First-principles data

Crystal; Symmetry; expt.; Method; Remark; Energy of formation [eV/atom]
FePC; R3̄m, rhombohedral; -; PET-OMat-S (machine-learned potential); doubtful: it includes the strain energy of another functional's geometry; 0.37
MoN; P6₃/mmc, hexagonal; MoN (phase not stated): formation enthalpy -17 kcal/mol; DFT-LDA; -; -0.85
Co₆W₇B₈; P6/m, hexagonal; -; DFT (PBE); -; -0.31
ordered W₀.₅Mo₀.₅SSe; P3m1, trigonal; -; SCAN; doubtful: it includes the strain energy of another functional's geometry; -0.74